Calculated properties

Calculations on rutile-type RhO$_2$ with rev-vdW-DF2 (remark: open d shells are described poorly without a U) yield a shortest O-O distance of 2.456 Å, a shortest O-Rh distance of 1.954 Å and a shortest Rh-Rh distance of 3.104 Å. Calculations on the (-112) twin boundary in monoclinic ZrO2 with r2SCAN (remark: a lower structure may exist; may depend on the cell's size) yield a shortest O-O distance of 2.45 Å, a shortest O-Zr distance of 1.96 Å and a shortest Zr-Zr distance of 3.28 Å. Calculations on corundum V$_2$O$_3$ with rev-vdW-DF2 (remark: open d shells are described poorly without a U) yield a shortest O-O distance of 2.714 Å, a shortest O-V distance of 1.958 Å and a shortest V-V distance of 2.577 Å. Calculations on the (321) twin boundary in rutile TiO2 with r2SCAN (remark: may depend on the cell's size; a lower structure may exist; the boundary is a wide layer) yield a shortest O-O distance of 2.46 Å, a shortest O-Ti distance of 1.74 Å and a shortest Ti-Ti distance of 2.87 Å. With rev-vdW-DF2, we obtain for W$_{17}$O$_{47}$ (P2/m) (remark: open d shells are described poorly without a U) a shortest O-O distance of 2.357 Å, a shortest O-W distance of 1.813 Å and a shortest W-W distance of 3.286 Å.